The band of the skeletal bend at CH2 bonded to C and N (mixed with the antisymmetric Hf-N stretch of N bonded to two C and Hf; skeletal bend at N bonded to two C and Hf; one mode per cell) at the reacting site after the step N-H* + Hf(NEtMe)4 → N-Hf(NEtMe)3* + HNEtMe on AlN(10-10), with one NH2 on each top Al and one H on each top N (0.9 nm² cell) was studied in rev-vdW-DF2 (remark: the product may have lower forms), where its harmonic wavenumber equals 404 cm-1.